Task: estimate the r²SCAN on r²SCAN+rVV10 geometries result for a free-standing (001) film of 6 cation layers cut from θ (C2/m) Al2O3 (indexed on a 11.8 × 2.9 × 5.6 Å cell, 2×1 cell, with 1 H2O taken up on each face per 34 Å² cell) (remark: not checked against measurements).
Answer: ΔE vs. bulk α phase (R-3c) + free H2O at 0 K 203.2 meV per cation and energy of the crystal that it was cut from relative to the bulk α (corundum, R-3c) phase 54.6 meV per cation